compound & system & method & remark & conduction band minimum below the vacuum level [eV] \\
\hline
GaAlTe2 & sheet & GGA-PBEsol & doubtful & 3.7 \\
GeSb$_{2}$Te$_{4}$ & free-standing 2D crystal & GGA-PBE & doubtful & 4.2 \\
MgZnPI & free-standing 2D crystal, uniaxially strained in-plane by +1%, normal to a shortest lattice vector & DFT-LDA & doubtful & 2.5 \\
Sn$_{3}$Se$_{5}$S & free-standing 2D crystal & DFT-LDA & - & 5.6 \\
CaZnCl$_{4}$ & free-standing 2D crystal, +1.5% in-plane biaxial strain & HSE06@PBE & - & 3.5 \\
ReMo$_{2}$NbS$_{8}$ & atomically thin sheet, ε$_{biax}$ = +3% in plane & GGA-PBEsol & - & 4.8 \\
MnBi$_{2}$Te$_{4}$ & free-standing 2D crystal & RPBE & - & 4.0 \\
ZnGa2Se4 & sheet & PBE+D3 & - & 4.2 \\
WSSe & free-standing 2D crystal & GGA-PBE & doubtful & 4.1 \\
InS & sheet, +3% biaxial strain in its plane & GGA-PBE & - & 5.0 \\
WSeTe & sheet, -1.2% biaxial strain in its plane & GGA-PBEsol & - & 3.5 \\
MoSeS & free-standing 2D crystal & DFT-LDA & doubtful & 3.8 \\